an unsupported (010) thin film of β-phase (C2/m) Ga2O3 with a thickness of 10 cation layers (planes indexed using lattice constants 12.2, 3.0, 5.8 Å, after adsorption of 3 HF on each face of the 69 Å² cell) was studied in r2SCAN+rVV10 (remark: not checked against measurements), where its surface stress along the cell's 5.81 Å edge (positive if tensile) equals -0.58 N/m, its surface stress perpendicular to the cell's 5.81 Å edge (positive if tensile) equals 0.12 N/m and its magnitude of the shear surface stress along the cell's 5.81 Å edge equals 0.29 N/m.
Within r2SCAN+rVV10, a freestanding Al2O3 thin film with (001) surfaces and 6 cation layers derived from the bulk θ structure (C2/m) (indexed with a = 11.8 Å, b = 2.9 Å, c = 5.6 Å, (2×1) slab, each surface with 1 adsorbed H2O per 34 Å²) (remark: not checked against measurements) is found to have a surface stress along the cell's 5.81 Å edge (positive if tensile) of 4.02 N/m, a surface stress perpendicular to the cell's 5.81 Å edge (positive if tensile) of -1.64 N/m and a magnitude of the shear surface stress along the cell's 5.81 Å edge of 0.10 N/m.